GaEt3 adsorbed on α-cristobalite SiO2(101) with 4.9 Si-CH3 per nm², intact molecule, surface coverage 0.61 nm^-2 by rev-vdW-DF2//r2SCAN+rVV10 (remark: not checked against measurements) => adsorption energy, defined as E(adsorbate/surface) − E(surface) − E(free adsorbate) -0.51 eV
AlMe2Cl adsorbed on Si(111), with one CH3 on each top Si atom, intact molecule, surface coverage 0.87 nm^-2 by HSE06-D3//r2SCAN+rVV10 (remark: not checked against measurements; counts from the monomer, though the vapour can be largely dimers) => adsorption energy, defined as E(adsorbate/surface) − E(surface) − E(free adsorbate) -0.52 eV